Relaxed structures from a DFT study of interstitial C near the interface of nitrided SiO2 on the polar faces of 4H-SiC

They can include metastable forms and reference structures, such as a clean host or a free molecule. Learned potentials proposed many of the starting structures, and made any amorphous part.

A periodic cell (C84H3N13O62Si122), relaxed in r2SCAN:
284
Lattice="11.0972 0 0 -0.4268 11.089 0 -0.4669 -0.38 26.8402" pbc="T T T"
C 6.263 6.509 0.503
C 8.019 0.654 0.555
C 2.05 2.055 0.726
C 3.256 7.282 0.72
C 0.213 7.939 0.704
C 10.153 2.931 0.791
N 8.366 8.773 0.847
N 5.014 1.362 0.921
C 1.206 5.048 0.857
N 5.41 9.554 0.875
N 2.453 10.235 0.949
N 10.554 10.959 0.889
N 7.103 3.583 0.955
N 4.18 4.266 0.973
N 9.242 5.803 0.968
Si 5.017 7.831 1.244
Si 9.749 1.121 1.312
Si 6.693 1.876 1.335
Si 5.838 4.786 1.341
Si 7.995 7.044 1.256
Si 10.041 9.274 1.285
Si 7.107 9.987 1.26
Si 1.586 0.316 1.355
Si 3.768 2.575 1.376
Si 0.777 3.323 1.432
Si 8.79 4.117 1.415
Si 2.933 5.501 1.428
Si 1.986 8.544 1.363
Si 4.144 10.742 1.363
Si -0.169 6.239 1.46
C 1.579 0.369 3.248
C 9.691 1.124 3.212
C 6.718 1.843 3.228
C 5.858 4.835 3.236
C 7.949 7.038 3.185
C 4.983 7.764 3.171
C 1.985 8.492 3.246
C 10.117 9.23 3.197
C 7.13 10.015 3.181
C 4.142 10.724 3.249
C 3.718 2.58 3.263
C 0.75 3.324 3.295
C 8.833 4.076 3.281
C 2.875 5.552 3.292
C -0.13 6.274 3.307
Si 6.692 8.279 3.829
Si 8.836 10.477 3.84
Si 6.278 0.129 3.872
Si 3.289 0.859 3.892
Si 0.304 1.595 3.886
Si 8.411 2.343 3.879
Si 5.435 3.09 3.869
Si 2.457 3.819 3.914
Si 10.545 4.549 3.916
Si 7.551 5.324 3.88
Si 4.583 6.055 3.88
Si 1.582 6.777 3.905
Si 9.664 7.523 3.862
Si 3.709 8.996 3.858
Si 0.714 9.731 3.874
C 6.694 8.271 5.748
C 8.835 10.473 5.747
C 6.276 0.13 5.774
C 3.291 0.864 5.786
C 0.302 1.599 5.777
C 8.414 2.343 5.773
C 5.437 3.092 5.767
C 2.449 3.826 5.795
C 10.548 4.559 5.794
C 7.556 5.318 5.773
C 4.58 6.054 5.775
C 1.583 6.781 5.794
C 9.676 7.526 5.763
C 3.712 8.994 5.768
C 0.723 9.729 5.771
Si 1.581 0.362 6.397
Si 9.69 1.102 6.388
Si 6.708 1.854 6.404
Si 3.732 2.594 6.402
Si 0.736 3.328 6.405
Si 8.83 4.078 6.393
Si 5.854 4.819 6.405
Si 2.877 5.556 6.407
Si -0.135 6.297 6.397
Si 7.974 7.04 6.4
Si 4.996 7.774 6.404
Si 2.006 8.505 6.415
Si 10.112 9.246 6.398
Si 7.128 9.988 6.393
Si 4.142 10.72 6.407
C 1.586 0.359 8.279
C 9.69 1.099 8.269
C 6.706 1.857 8.297
C 3.737 2.598 8.284
C 0.738 3.332 8.286
C 8.827 4.084 8.269
C 5.85 4.817 8.299
C 2.88 5.558 8.289
C -0.134 6.305 8.278
C 7.981 7.038 8.299
C 4.994 7.771 8.302
C 2.007 8.506 8.317
C 10.118 9.252 8.297
C 7.127 9.987 8.292
C 4.141 10.721 8.307
Si -0.116 -0.112 8.93
Si 7.986 0.623 8.927
Si 4.999 1.361 8.936
Si 2.038 2.074 8.886
Si 10.094 2.834 8.862
Si 7.132 3.588 8.929
Si 4.147 4.323 8.944
Si 1.165 5.092 8.886
Si 9.268 5.801 8.925
Si 6.274 6.541 8.938
Si 0.293 8.017 8.947
Si 8.412 8.766 8.933
Si 5.421 9.489 8.942
Si 3.29 7.274 8.953
Si 2.432 10.229 8.954
C 2.049 2.066 10.749
C 10.089 2.834 10.713
C -0.106 -0.101 10.838
C 7.989 0.63 10.828
C 4.995 1.362 10.835
C 7.14 3.594 10.827
C 1.169 5.105 10.752
C 9.275 5.799 10.831
C 6.278 6.542 10.838
C 8.416 8.776 10.831
C 5.416 9.481 10.847
C 4.15 4.325 10.858
C 3.283 7.268 10.865
C 0.282 8.015 10.861
C 2.427 10.225 10.87
Si 0.736 3.332 11.154
Si 9.712 1.141 11.435
Si 6.702 1.87 11.444
Si 8.868 4.062 11.436
Si 7.993 7.045 11.438
Si 1.594 0.392 11.506
Si 3.708 2.597 11.468
Si 5.869 4.82 11.482
Si 2.849 5.539 11.498
Si -0.117 6.274 11.492
Si 4.989 7.749 11.497
Si 1.987 8.491 11.496
Si 10.12 9.278 11.479
Si 7.121 9.997 11.458
Si 4.143 10.724 11.47
C 0.741 3.327 12.88
C 9.729 1.17 13.335
C 6.687 1.884 13.316
C 8.003 7.057 13.306
C 7.113 10.01 13.348
C 3.694 2.609 13.383
C 8.906 4.05 13.356
C 5.911 4.832 13.401
C 2.832 5.503 13.447
C 4.973 7.723 13.423
C 1.971 8.482 13.386
C 10.116 9.312 13.392
C 4.14 10.712 13.367
C 1.598 0.416 13.504
C -0.122 6.251 13.453
Si 0.362 1.837 13.905
Si 8.412 2.36 13.927
Si 2.217 3.733 13.901
Si -0.37 4.38 13.906
Si 7.671 5.33 13.932
Si 3.687 8.982 13.944
Si 6.258 0.162 13.962
Si 3.341 0.889 14.029
Si 5.428 3.13 14.002
Si 9.682 7.582 13.964
Si 6.704 8.264 13.978
Si 8.807 10.555 13.951
Si 4.562 5.965 14.071
Si 1.571 6.729 14.11
Si 0.721 9.743 14.081
C 0.735 3.296 15.202
O 7.975 5.448 15.547
H 6.719 8.256 15.46
O 8.398 2.201 15.568
O 3.49 8.943 15.57
O 8.557 10.747 15.588
N 6.307 0.421 15.709
O 3.652 0.979 15.658
O 4.585 5.696 15.718
N 9.516 7.771 15.678
N 5.384 3.116 15.767
N 0.738 9.432 15.832
N 1.637 6.798 15.9
Si 7.932 0.767 16.203
Si 5.069 1.482 16.325
H 0.717 3.27 16.291
Si 2.136 8.445 16.315
Si 9.015 6.31 16.441
O 10.387 5.442 16.724
Si -0.624 8.78 16.709
Si 5.048 4.511 16.755
Si 0.616 6.271 17.233
O 6.182 5.162 17.732
O 7.927 0.901 17.782
O 8.285 6.751 17.783
O 0.024 7.704 17.754
O 2.583 8.442 17.846
O 9.738 9.699 17.825
O 4.945 1.56 17.95
O 3.959 3.97 17.875
Si 6.928 6.344 18.544
O 6.004 7.676 18.649
O 1.116 5.682 18.689
O 0.357 0.628 18.763
Si 4.031 2.63 18.802
O 2.549 2.012 18.956
Si 10.045 10.494 19.194
Si 7.653 0.419 19.291
O 6.086 10.343 19.333
Si 2.507 8.865 19.388
O 2.153 10.443 19.424
Si 1.77 0.753 19.553
Si 5.59 8.828 19.711
O 9.067 -0.149 19.79
O 7.474 5.843 19.975
O 4.003 8.759 19.98
Si 0.702 6.405 20.127
O 1.465 7.863 20.141
O 7.413 1.763 20.157
O 4.585 2.853 20.303
O 10.16 6.274 20.338
O -0.344 9.826 20.531
O 8.967 3.911 20.917
Si 8.788 5.541 20.875
O 1.42 0.906 21.142
O 6.308 8.402 21.091
Si 7.928 2.736 21.36
O 1.297 5.686 21.465
Si 5.136 2.759 21.826
Si 0.226 10.707 21.797
O 6.582 3.495 21.871
O 7.569 10.468 22.085
O 5.451 1.228 22.275
O 8.383 6.041 22.364
Si 6.609 9.225 22.43
O 8.607 1.84 22.539
O 10.524 0.081 22.711
O 1.274 9.957 22.781
O 4.09 3.4 22.872
Si 8.968 0.312 22.968
Si 1.391 5.849 23.07
O 5.246 9.812 23.063
O 7.357 8.259 23.446
Si 5.303 0.224 23.53
O 2.475 6.981 23.499
O 1.912 4.479 23.727
O -0.038 6.19 23.748
Si 7.696 6.71 23.652
O 3.749 0.237 23.886
Si 2.035 10.408 24.148
Si 3.305 3.838 24.218
O 6.36 5.975 24.184
O 8.681 -0.164 24.515
O 6.157 3.179 24.615
O 6.228 0.618 24.82
O 8.719 6.693 24.877
Si 2.986 7.602 24.898
O 2.498 9.116 24.967
O 1.529 0.221 25.095
O 2.795 2.598 25.143
O 4.199 4.894 25.089
Si 10.17 6.072 25.101
O 4.587 7.513 25.116
O 0.086 2.29 25.205
C 6.899 3.824 25.173
O 8.466 2.127 25.328
O 9.928 4.477 25.402
Si 5.301 6.071 25.414
Si 7.702 0.67 25.516
Si 1.528 1.724 25.692
Si 9.813 2.903 25.811
O -0.237 7.132 26.146
O 2.408 6.747 26.159
H 0.791 4.67 26.607

A periodic cell (C84H3N13O62Si122, charge +1, net moment 1 μB), relaxed in r2SCAN:
284
Lattice="11.0972 0 0 -0.4268 11.089 0 -0.4669 -0.38 26.8402" pbc="T T T"
C 7.954 0.587 0.618
C 2.043 2.047 0.684
C 10.166 2.931 0.748
N 7.227 3.486 0.722
C 6.38 6.479 0.723
C 3.302 7.269 0.675
C 0.241 7.969 0.681
N 5.026 1.335 0.923
N 4.222 4.25 0.93
C 1.256 5.039 0.864
N 8.4 8.745 0.895
N 5.423 9.522 0.871
N 2.47 10.23 0.93
N 10.554 10.95 0.879
N 9.305 5.808 0.998
Si 1.593 0.307 1.339
Si 9.741 1.102 1.275
Si 3.772 2.557 1.346
Si 5.044 7.817 1.264
Si 2.019 8.537 1.336
Si 10.069 9.273 1.312
Si 7.116 9.932 1.298
Si 6.681 1.756 1.419
Si 0.806 3.309 1.416
Si 5.841 4.771 1.369
Si 2.971 5.499 1.416
Si -0.101 6.253 1.45
Si 8.084 7.045 1.401
Si 4.151 10.707 1.361
Si 8.915 4.138 1.45
C 1.597 0.357 3.23
C 9.702 1.114 3.188
C 3.733 2.565 3.238
C 5.911 4.768 3.233
C 5.021 7.736 3.181
C 2.018 8.477 3.225
C 10.145 9.222 3.212
C 7.146 9.986 3.205
C 4.164 10.704 3.243
C 6.732 1.842 3.254
C 0.766 3.311 3.276
C 8.851 4.059 3.284
C 2.917 5.535 3.278
C -0.087 6.274 3.301
C 8.007 7.025 3.269
Si 8.858 10.464 3.849
Si 6.293 0.099 3.889
Si 3.304 0.842 3.884
Si 0.32 1.58 3.875
Si 8.44 2.324 3.891
Si 5.438 3.061 3.894
Si 2.475 3.804 3.904
Si 10.583 4.547 3.915
Si 7.586 5.304 3.91
Si 4.617 6.027 3.878
Si 1.624 6.766 3.905
Si 9.717 7.518 3.904
Si 6.722 8.259 3.868
Si 3.735 8.974 3.863
Si 0.745 9.719 3.872
C 8.856 10.463 5.748
C 6.295 0.119 5.777
C 3.309 0.853 5.774
C 0.318 1.587 5.764
C 8.433 2.332 5.773
C 5.45 3.075 5.774
C 2.466 3.812 5.782
C 10.567 4.551 5.786
C 7.576 5.3 5.785
C 4.611 6.033 5.766
C 1.612 6.769 5.788
C 9.709 7.517 5.784
C 6.716 8.257 5.767
C 3.735 8.98 5.765
C 0.749 9.717 5.765
Si 1.6 0.352 6.394
Si 9.711 1.091 6.393
Si 6.726 1.842 6.413
Si 3.744 2.58 6.406
Si 0.755 3.315 6.401
Si 8.853 4.065 6.402
Si 5.874 4.801 6.418
Si 2.9 5.541 6.405
Si -0.106 6.287 6.407
Si 8 7.028 6.416
Si 5.016 7.758 6.412
Si 2.029 8.494 6.419
Si 10.138 9.24 6.408
Si 7.149 9.977 6.405
Si 4.158 10.708 6.41
C 1.601 0.352 8.271
C 9.706 1.091 8.267
C 6.722 1.849 8.297
C 3.749 2.589 8.28
C 0.753 3.324 8.277
C 8.845 4.076 8.27
C 5.865 4.806 8.301
C 2.898 5.548 8.282
C -0.115 6.295 8.278
C 7.998 7.029 8.304
C 5.008 7.759 8.3
C 2.023 8.497 8.313
C 10.135 9.246 8.298
C 7.143 9.98 8.293
C 4.155 10.712 8.302
Si -0.101 -0.118 8.931
Si 8.002 0.616 8.932
Si 5.012 1.353 8.936
Si 2.05 2.067 8.884
Si 10.11 2.826 8.864
Si 7.148 3.58 8.934
Si 4.161 4.314 8.945
Si 1.182 5.083 8.886
Si 9.286 5.793 8.931
Si 6.288 6.532 8.944
Si 0.308 8.009 8.949
Si 8.428 8.759 8.938
Si 5.435 9.48 8.943
Si 3.304 7.266 8.955
Si 2.445 10.222 8.952
C 2.057 2.062 10.744
C 10.099 2.829 10.71
C 1.179 5.1 10.746
C -0.097 -0.104 10.833
C 7.999 0.626 10.826
C 5.004 1.359 10.828
C 7.151 3.59 10.826
C 9.285 5.795 10.83
C 6.287 6.537 10.837
C 8.426 8.772 10.829
C 5.426 9.475 10.842
C 4.159 4.322 10.852
C 3.291 7.264 10.861
C 0.292 8.011 10.856
C 2.436 10.222 10.861
Si 0.745 3.329 11.154
Si 9.721 1.137 11.435
Si 6.71 1.866 11.443
Si 8.879 4.059 11.437
Si 8.002 7.041 11.44
Si 1.601 0.389 11.501
Si 3.716 2.594 11.464
Si 5.876 4.814 11.482
Si 2.856 5.535 11.494
Si -0.108 6.271 11.492
Si 4.996 7.745 11.498
Si 1.995 8.491 11.492
Si 10.129 9.275 11.477
Si 7.13 9.993 11.457
Si 4.152 10.719 11.463
C 0.744 3.328 12.878
C 9.734 1.17 13.331
C 6.691 1.883 13.312
C 8.007 7.056 13.303
C 7.117 10.007 13.345
C 3.698 2.61 13.372
C 8.911 4.051 13.352
C 5.911 4.829 13.398
C 2.831 5.504 13.432
C -0.118 6.254 13.45
C 4.974 7.721 13.421
C 1.973 8.489 13.377
C 10.118 9.313 13.385
C 4.146 10.711 13.352
C 1.599 0.416 13.488
Si 0.366 1.838 13.901
Si 8.416 2.361 13.919
Si 2.221 3.735 13.896
Si -0.365 4.383 13.905
Si 7.67 5.329 13.927
Si 3.689 8.985 13.938
Si 8.811 10.555 13.948
Si 6.262 0.16 13.955
Si 3.34 0.885 14.004
Si 5.43 3.127 14.002
Si 9.684 7.586 13.964
Si 6.707 8.261 13.977
Si 4.557 5.961 14.063
Si 1.577 6.741 14.095
Si 0.719 9.749 14.077
C 0.741 3.299 15.2
O 7.959 5.45 15.542
H 6.719 8.254 15.458
O 3.637 0.963 15.628
O 8.399 2.206 15.557
O 3.483 8.962 15.561
O 8.563 10.75 15.585
N 6.308 0.418 15.703
O 4.544 5.676 15.703
N 9.505 7.789 15.675
N 5.372 3.105 15.768
N 0.722 9.454 15.831
N 1.641 6.825 15.877
Si 7.934 0.774 16.192
Si 5.047 1.463 16.303
H 0.723 3.274 16.289
Si 2.128 8.475 16.314
Si 8.988 6.329 16.432
O 10.364 5.464 16.71
Si 10.457 8.802 16.717
Si 4.992 4.496 16.752
Si 0.613 6.285 17.183
O 6.084 5.202 17.742
O 8.211 6.781 17.744
O 0.033 7.714 17.733
O 7.955 0.923 17.77
O 3.885 3.92 17.839
O 2.589 8.507 17.844
O 4.848 1.505 17.916
O 9.712 9.685 17.863
Si 6.84 6.412 18.503
O 1.167 5.693 18.611
O 5.934 7.755 18.618
Si 3.932 2.572 18.757
O 0.21 0.633 18.894
O 2.443 1.99 19.015
O 5.939 10.443 19.24
Si 7.571 0.445 19.253
Si 9.916 10.463 19.265
Si 2.479 8.899 19.393
O 2.047 10.452 19.475
Si 1.649 0.746 19.644
Si 5.545 8.917 19.681
O 8.893 -0.258 19.836
O 7.391 5.959 19.949
Si 0.685 6.426 20.015
O 3.97 8.805 20.02
O 7.368 1.793 20.12
O 10.141 6.294 20.108
O 1.431 7.883 20.108
O 4.574 2.768 20.22
O -0.518 9.809 20.633
Si 8.779 5.627 20.712
O 8.859 3.996 20.758
O 6.411 8.605 21.014
O 1.3 0.856 21.244
Si 7.857 2.831 21.271
O 1.213 5.689 21.369
Si 5.078 2.653 21.741
O 6.476 3.47 21.853
Si 0.039 10.691 21.894
O 5.438 1.143 22.234
O 8.58 6.194 22.207
O 8.631 2.046 22.463
Si 6.564 9.269 22.462
O 7.432 10.626 22.456
O 3.917 3.182 22.721
O 10.384 0.134 22.863
O 1.029 9.841 22.861
Si 1.331 5.881 22.959
O 5.096 9.699 22.996
Si 8.871 0.594 23.113
Si 5.123 0.11 23.433
O 2.462 6.954 23.405
O 7.297 8.225 23.421
Si 7.734 6.677 23.47
O 1.786 4.467 23.585
O 6.399 5.772 23.648
O 3.546 0.189 23.668
O -0.041 6.373 23.659
Si 3.143 3.723 24.017
Si 1.904 10.337 24.13
O 8.55 0.689 24.73
O 5.918 0.432 24.828
O 4.195 4.719 24.757
Si 5.303 5.893 24.815
O 8.672 6.594 24.775
O 4.616 7.366 24.798
Si 3.01 7.562 24.791
O 2.532 9.085 24.925
O 2.621 2.568 25.035
Si 10.21 6.24 25.027
O 1.438 0.167 25.116
O -0.089 2.271 25.18
O 10.284 4.672 25.447
O 8.142 3.4 25.536
Si 1.386 1.697 25.641
Si 7.228 0.849 25.677
Si 9.807 3.175 25.824
C 7.143 2.692 26.125
O 2.506 6.716 26.102
O -0.26 7.32 26.088
O 6.173 5.81 26.18
H 0.854 4.689 26.617

A periodic cell (C84H3N13O62Si122, charge +1, net moment 1 μB), relaxed in r2SCAN:
284
Lattice="11.0972 0 0 -0.4268 11.089 0 -0.4669 -0.38 26.8402" pbc="T T T"
C 6.261 6.507 0.502
C 8.017 0.653 0.553
C 2.048 2.054 0.725
C 3.253 7.278 0.714
C 0.212 7.936 0.697
C 10.151 2.93 0.789
N 8.365 8.771 0.847
N 5.013 1.36 0.921
C 1.204 5.045 0.856
N 5.408 9.553 0.874
N 2.452 10.235 0.949
N 10.552 10.957 0.889
N 7.101 3.581 0.956
N 4.178 4.264 0.974
N 9.24 5.801 0.969
Si 7.993 7.042 1.249
Si 5.016 7.83 1.236
Si 1.584 0.316 1.347
Si 9.746 1.12 1.304
Si 6.692 1.874 1.328
Si 5.836 4.785 1.335
Si 10.039 9.274 1.278
Si 7.105 9.987 1.252
Si 3.765 2.573 1.369
Si 0.775 3.32 1.426
Si 8.789 4.115 1.408
Si 2.931 5.497 1.423
Si 1.984 8.546 1.357
Si 4.143 10.742 1.357
Si -0.171 6.235 1.454
C 1.577 0.368 3.246
C 9.69 1.122 3.209
C 6.716 1.841 3.226
C 5.856 4.833 3.234
C 7.947 7.036 3.184
C 4.981 7.762 3.168
C 1.983 8.49 3.243
C 10.116 9.227 3.194
C 7.128 10.013 3.179
C 4.141 10.723 3.247
C 3.717 2.579 3.261
C 0.748 3.322 3.293
C 8.831 4.074 3.279
C 2.872 5.55 3.291
C -0.132 6.272 3.305
Si 6.69 8.278 3.824
Si 8.833 10.476 3.834
Si 6.275 0.129 3.867
Si 3.287 0.858 3.888
Si 0.302 1.594 3.881
Si 8.408 2.342 3.874
Si 5.432 3.089 3.865
Si 2.454 3.817 3.909
Si 10.543 4.547 3.91
Si 7.548 5.322 3.875
Si 4.581 6.054 3.876
Si 1.58 6.775 3.901
Si 9.661 7.521 3.857
Si 3.707 8.996 3.854
Si 0.711 9.732 3.869
C 6.693 8.268 5.746
C 8.834 10.47 5.744
C 6.275 0.128 5.772
C 3.29 0.861 5.785
C 0.301 1.596 5.775
C 8.413 2.34 5.771
C 5.436 3.089 5.766
C 2.448 3.823 5.794
C 10.547 4.556 5.792
C 7.555 5.315 5.771
C 4.58 6.051 5.773
C 1.582 6.779 5.793
C 9.675 7.523 5.761
C 3.711 8.992 5.766
C 0.722 9.726 5.769
Si 1.582 0.359 6.395
Si 9.69 1.098 6.385
Si 6.708 1.85 6.401
Si 3.732 2.59 6.4
Si 0.737 3.324 6.401
Si 8.831 4.074 6.39
Si 5.854 4.814 6.402
Si 2.877 5.552 6.404
Si -0.134 6.293 6.395
Si 7.974 7.036 6.398
Si 4.996 7.769 6.402
Si 2.007 8.501 6.414
Si 10.112 9.242 6.396
Si 7.128 9.983 6.39
Si 4.143 10.716 6.406
C 1.584 0.357 8.278
C 9.688 1.096 8.267
C 6.704 1.856 8.297
C 3.735 2.597 8.284
C 0.736 3.33 8.285
C 8.825 4.083 8.269
C 5.848 4.815 8.298
C 2.879 5.556 8.288
C -0.137 6.303 8.278
C 7.979 7.037 8.298
C 4.992 7.769 8.301
C 2.005 8.504 8.317
C 10.116 9.249 8.296
C 7.125 9.985 8.291
C 4.139 10.719 8.307
Si -0.116 -0.117 8.932
Si 7.986 0.618 8.929
Si 4.999 1.356 8.939
Si 2.038 2.071 8.888
Si 10.094 2.829 8.862
Si 7.132 3.584 8.931
Si 4.148 4.319 8.946
Si 1.166 5.089 8.888
Si 9.268 5.797 8.928
Si 6.274 6.537 8.94
Si 8.412 8.761 8.935
Si 5.421 9.484 8.945
Si 3.29 7.27 8.956
Si 0.292 8.012 8.95
Si 2.432 10.225 8.957
C 10.086 2.832 10.713
C -0.108 -0.103 10.839
C 7.986 0.629 10.828
C 4.992 1.361 10.835
C 2.047 2.062 10.752
C 7.138 3.593 10.827
C 1.166 5.104 10.752
C 9.272 5.798 10.832
C 6.275 6.541 10.838
C 8.414 8.775 10.832
C 5.413 9.479 10.848
C 4.148 4.324 10.859
C 3.28 7.266 10.866
C 0.279 8.013 10.861
C 2.424 10.223 10.871
Si 0.729 3.334 11.158
Si 9.707 1.142 11.442
Si 8.864 4.063 11.443
Si 7.988 7.046 11.445
Si 1.589 0.392 11.516
Si 6.697 1.872 11.451
Si 3.704 2.598 11.476
Si 5.864 4.82 11.489
Si 2.843 5.539 11.505
Si -0.122 6.274 11.499
Si 4.984 7.749 11.505
Si 1.981 8.491 11.502
Si 10.116 9.278 11.486
Si 7.116 9.998 11.464
Si 4.138 10.724 11.477
C 0.74 3.322 12.882
C 9.727 1.167 13.337
C 6.685 1.882 13.318
C 8.001 7.056 13.308
C 3.693 2.608 13.384
C 8.905 4.046 13.358
C 5.91 4.83 13.402
C 2.829 5.5 13.448
C 4.971 7.721 13.425
C 1.969 8.479 13.387
C 10.114 9.31 13.394
C 7.11 10.008 13.351
C 4.138 10.71 13.369
C 1.596 0.412 13.506
C -0.124 6.247 13.454
Si 0.358 1.835 13.912
Si 8.408 2.358 13.935
Si 2.213 3.733 13.909
Si -0.372 4.379 13.915
Si 7.669 5.33 13.939
Si 6.255 0.162 13.971
Si 3.338 0.888 14.037
Si 5.425 3.13 14.013
Si 9.678 7.582 13.973
Si 6.701 8.263 13.986
Si 3.683 8.981 13.951
Si 8.803 10.554 13.96
Si 4.559 5.963 14.08
Si 1.567 6.728 14.12
Si 0.718 9.74 14.092
C 0.731 3.294 15.207
O 7.975 5.447 15.549
H 6.715 8.255 15.466
O 8.396 2.199 15.571
O 3.486 8.942 15.573
O 8.553 10.747 15.591
N 6.304 0.421 15.712
O 3.65 0.979 15.661
O 4.581 5.693 15.721
N 9.51 7.771 15.681
N 5.382 3.116 15.771
N 0.736 9.427 15.835
N 1.636 6.795 15.901
Si 7.928 0.766 16.215
Si 5.066 1.482 16.335
H 0.713 3.268 16.295
Si 2.135 8.441 16.326
Si 9.012 6.309 16.45
O 10.387 5.441 16.716
Si -0.628 8.78 16.717
Si 5.045 4.511 16.767
Si 0.614 6.266 17.24
O 6.182 5.164 17.733
O 7.92 0.901 17.788
O 8.281 6.751 17.787
O 0.022 7.7 17.753
O 9.735 9.7 17.826
O 3.954 3.967 17.876
O 2.585 8.429 17.852
O 4.942 1.561 17.955
Si 6.924 6.345 18.554
O 1.114 5.676 18.69
O 6 7.675 18.652
O 0.351 0.629 18.767
Si 4.025 2.629 18.81
O 2.545 2.008 18.955
Si 10.041 10.494 19.2
Si 7.647 0.417 19.301
O 6.08 10.341 19.335
Si 2.504 8.861 19.395
O 2.146 10.438 19.413
Si 1.766 0.749 19.554
Si 5.585 8.826 19.717
O 9.061 -0.154 19.792
O 7.473 5.842 19.98
O 3.999 8.758 19.988
Si 0.7 6.399 20.131
O 1.461 7.857 20.142
O 7.408 1.762 20.162
O 4.581 2.855 20.306
O 10.159 6.269 20.338
O -0.347 9.823 20.533
O 8.965 3.909 20.92
Si 8.788 5.538 20.88
O 1.424 0.897 21.144
O 6.306 8.4 21.095
Si 7.926 2.736 21.364
O 1.298 5.677 21.466
Si 5.133 2.759 21.83
Si 0.224 10.703 21.799
O 6.579 3.495 21.875
O 7.566 10.468 22.085
O 5.445 1.228 22.277
O 8.387 6.042 22.368
Si 6.607 9.225 22.433
O 8.604 1.84 22.544
O 10.523 0.081 22.712
O 1.27 9.949 22.785
O 4.087 3.401 22.874
Si 8.967 0.311 22.966
Si 1.391 5.844 23.069
O 5.245 9.81 23.067
Si 5.298 0.222 23.531
O 2.476 6.977 23.497
O 7.357 8.261 23.45
O 1.907 4.478 23.737
O -0.038 6.191 23.746
Si 7.697 6.714 23.652
O 3.745 0.231 23.892
Si 2.03 10.402 24.149
Si 3.303 3.836 24.219
O 6.359 5.978 24.183
O 8.679 -0.165 24.514
O 6.161 3.184 24.61
O 6.221 0.62 24.823
O 8.717 6.694 24.882
Si 2.983 7.6 24.894
O 2.489 9.111 24.975
O 1.525 0.215 25.101
O 2.796 2.596 25.148
O 4.197 4.891 25.094
Si 10.168 6.071 25.094
O 4.582 7.512 25.125
O 0.085 2.289 25.204
C 6.903 3.829 25.168
O 8.463 2.127 25.33
O 9.929 4.479 25.406
Si 5.299 6.069 25.407
Si 7.698 0.67 25.508
Si 1.527 1.722 25.686
Si 9.811 2.903 25.805
O -0.235 7.131 26.145
O 2.405 6.742 26.159
H 0.789 4.667 26.605
